Calculated properties

| Compound | Symmetry | Case | expt. | Theory | Result |
|---|---|---|---|---|---|
| Ta2NbMoP4 | P3m1 | - | - | AM05 | volume 15.0 Å³ per atom |
| HfZrSe4 | - | sheet | - | GLLB-SC | hole mass (harmonic mean over directions) 0.209 m_e |
| Ni₂Co₂SiGe | P6̄m2, No. 187 | under 4 GPa pressure | - | PBE | lattice constant a 3.940 Å; lattice constant c 4.952 Å; density 8.380 g/cm³; mean distance to the nearest neighbour 2.328 Å; shortest distance from Co to its first shell of neighbours 2.275 Å; longest distance from Co to its first shell of neighbours 2.600 Å |
| silicon(IV) oxide | Fd3̄m, No. 227 | - | SiO2 (amorphous): Young's modulus 73 GPa (bulk); SiO2 (amorphous, fused silica): shear modulus 31.2 GPa (listed as c44 of the isotropic solid) | rigid-ion Morse (force field) | shear modulus (Hill average) 53.03 GPa; Young's modulus (Hill average) 140.2 GPa; elastic constant C11 169.2 GPa; elastic constant C12 111.6 GPa; elastic constant C44 79.69 GPa |
| IrCoMo₆ | Pm3̄, No. 200 | - | - | PET-OMat-S (machine-learned potential) | volume 15.0 Å³ per atom |
| GeBiSb₃Te₇ | P3m1, No. 156 | - | - | rev-vdW-DF2 | volume 32.1 Å³ per atom |
| Ta3FeS6 | P6322 | -1.5% uniaxial strain along [0001] | unstrained Ta3FeS6 (ordered 2s-NbS2 superstructure, P6322): a = 5.739, c = 12.289 Å (X-ray powder diffraction) | PBEsol | lattice constant a 5.677 Å; lattice constant c 11.26 Å; density 8.356 g/cm³; mean distance to the nearest neighbour 2.314 Å; shortest distance from Ta to its first shell of neighbours 2.437 Å; longest distance from Ta to its first shell of neighbours 2.474 Å |
| CaHfAu10 | P6/mmm | - | - | PET-OMat-S (machine-learned potential) | lowest optical phonon at the zone centre (negative if imaginary) -48.37 cm⁻¹ |
| SnTiS₃Se | P3m1, No. 156 | (0001) biaxial strain, ε_∥ = +2.4%, ε_⊥ = 0 | - | MACE-MPA-0+D3(BJ) (machine-learned potential) | energy relative to the unstrained cell 11.61 meV/atom; mean in-plane stress, positive in tension 3.435 GPa |
| SnTiZr₂S₈ | C2/m, No. 12 | biaxially strained by +0.8% in the (100) plane | - | LDA | volume 21.3 Å³ per atom |
| AlBN₂ | R3m, No. 160 | under 10 GPa pressure | - | GW (G0W0 from PBE) | theoretical smallest direct gap 5.511 eV |
| ZnLi₆Cl₈ | Fm3̄m, No. 225 | lattice parameters set to Li₆CdCl₈ values | - | PBE | mean distance to the nearest neighbour 2.557 Å; mean distance from the Zn site to its 6 nearest neighbours 2.492 Å |